Calculated properties

CsSrFeF6 in Imma was studied in r2SCAN+U, where its hole effective mass along c equals 16 m_0, its hole effective mass along b equals 25 m_0 and its hole effective mass along the a axis equals 43 m_0. monoclinic Na3Ce2NpTe6 in C2/m, no. 12 was studied in r2SCAN+rVV10, where its energy above the ground-state hull equals 0.0 meV atom⁻¹, its crystal binding energy relative to isolated atoms equals 4.16 eV/atom, its crystal density equals 5.63 g/cm^3 and its formation energy per atom including spin-orbit coupling equals -1.469 eV/atom.